Formula	System	Theory	Remark	Core-level Cu 2p3/2 binding energy (from the Fermi level, calibrated to one measured line) [eV]	Core-level Cu 2p3/2 binding-energy shift (relative to the substrate's own line) [eV]
Cu(111) (clean surface)	surface Cu atom (bonded to 9 Cu, and to N of the adsorbate; 0.2 Å above the adsorbate-free surface's top heavy atom; one of 2 alike) beside the adsorbed product of the step SiMe3* → SiMe2* + Me* (earlier: SiMe3(NMe2) dissociates at its bond to NMe2), at a coverage of 1.14/nm²	RPBE ΔSCF on r²SCAN+rVV10 geometries	its lab check passed, but had no case like this; the product may have lower forms	932.46	-0.35